DFT results

According to HISS, the (10-10) face of Cr2W (space group P6_3/mmc, No. 194) (8.2 Å thick film) has a density of states within about 0.2 eV of the Fermi energy of 0.538 states/eV per atom. According to r2SCAN, a neutral Rh-on-Cu antisite defect in RhCuF6 (space group R-3, No. 148) (32-atom supercell) has a total spin moment per cell of 6 μ_B and a largest local magnetic moment (spin contribution) of 0.933 μ_B. At the LDA level, substitutional Pb on the As site (site 1 of 4) in anorpiment (arsenic trisulfide) (site fraction 1/16) (remark: doubtful) shows a total spin moment per cell of 0.019 μ_B and a largest local magnetic moment (spin contribution) of 0.003 μ_B. According to HISS, the (100) face of Gd2S3-type scandium oxide (space group Pnma, No. 62) (11.2 Å thick film) (remark: doubtful: it includes the strain energy of another functional's geometry) has a surface energy of 0.76 J m⁻². At the r2SCAN level, GaIn8Mg6 (space group R-3, No. 148) shows an E_f of -0.03 eV atom⁻¹. According to LDA, AlAu3 (space group Fmmm, No. 69) has a density of states within about 0.4 eV of the Fermi energy of 0.281 states/eV per atom. At the r2SCAN level, ordered Zr0.25Ti0.75O2 (space group Cm, No. 8) shows a calculated band gap E_g of 3.31 eV. According to HSE06+SOC, a neutral vacant H site (site 2 of 2) in CsH4AlO2F4 (space group C2/c, No. 15) (24-atom supercell) has a calculated widest band gap in the vicinity of the Fermi level of 4.889 eV, a calculated occupied-unoccupied gap of 3.562 eV, a total spin moment per cell of 1 μ_B and a maximum on-site orbital magnetic moment (absolute value) of 0.007 μ_B. According to HISS, a neutral vacant Te site in Sc5Ge2Te2 (space group Cmce, No. 64) (36-atom supercell) has a density of states within about 0.4 eV of the Fermi energy of 0.663 states/eV per atom. According to PBEsol, the (11-20) surface of NaCd4P3 (space group R-3m) (10.8 Å film) has a surface energy of 0.61 J m⁻². According to HSE06, the (110) face of MoW2ZrN2 (space group P4mm, No. 99) (4.3 Å thick film) (remark: doubtful) has a density of states within about 0.2 eV of the Fermi energy of 0.632 states/eV per atom. At the r2SCAN level, GaPd2Y (space group Pnma, No. 62) shows an a of 7.399 Å, a b lattice parameter of 7.067 Å, a length of lattice vector c of 5.571 Å, a theoretical density of 8.470 g/cc, a mean nearest-neighbour (NN) spacing of 2.645 Å and a minimum distance between any two atoms of 2.529 Å.